Simulation summary

Sn in R-3m | rev-vdW-DF2 | D(E) averaged from about 0.2 eV below to about 0.2 eV above E_F 0.565 states/eV per atom | mean carrier speed at the Fermi energy 11.93 10⁵ m/s
cubic Rh7Ag in Fm-3m, cubic | LDA | VRH Poisson's ratio 0.294 | polycrystalline longitudinal sound velocity 6.130 km s⁻¹ | transverse acoustic velocity v_T in polycrystalline form 3.308 km s⁻¹ | Debye temperature from elastic constants 460.6 K
triclinic PbCd3Se2S2 in P1, triclinic, 54% unlike-species pairs, Cm ordering | HSE06 | calculated E_g 1.91 eV
Lu2C in P-3m1 | PBEsol+SOC | D(E) averaged from about 0.2 eV below to about 0.2 eV above E_F 0.772 states/eV per atom | mean carrier speed at the Fermi energy 2.274 10⁵ m/s
Ta12IrRh3 in Fm-3 | r2SCAN | D(E) averaged from about 0.4 eV below to about 0.4 eV above E_F 0.561 states/eV per atom
tetragonal Pb4CdTe5 in I4/mmm, tetragonal, (001)-plane biaxial strain: -1% | PBEsol (remark: doubtful: the gap is so narrow that the bands may be inverted) | harmonic mean of the directional hole effective masses 0.145 m_0
HP1-SiS2, -1.2% uniaxial strain parallel to [001] | rev-vdW-DF2 | conduction-band effective mass 0.56 m_0
tetragonal Ti2TaMo5 in P4/mmm, tetragonal | MACE-MPA-0 (machine-learned potential) | average volume per atom 16.1 Å³/atom
monoclinic VMoS4 in C2/m, monoclinic | HSE06+D3(BJ) | calculated E_g 0.00 eV
orthorhombic Co6PdFe in Pmm2, orthorhombic | LDA (remark: doubtful: it includes the strain energy of another functional's geometry) | formation energy 0.08 eV/atom
tetragonal Bi3Se3O2 in I4/mmm, tetragonal | r²SCAN+D3(BJ) | calculated smallest valence-to-conduction band gap at the same k-point 0.615 eV
bcc Y in Im-3m, at 2 GPa | r2SCAN | D(E) averaged from about 0.2 eV below to about 0.2 eV above E_F 2.239 states/eV per atom | mean carrier speed at the Fermi energy 2.968 10⁵ m/s | arithmetic mean of the Voigt and Reuss shear moduli 7.22 GPa | Young's modulus E in the Hill approximation 20.55 GPa | stiffness matrix element C11 46.00 GPa | stiffness matrix element C12 43.99 GPa [experimental value: Y (P63/mmc) at ambient pressure: shear modulus = 25 GPa (polycrystal, 298 K); Y (hcp, P63/mmc) at ambient pressure: Young's modulus = 63.6 GPa]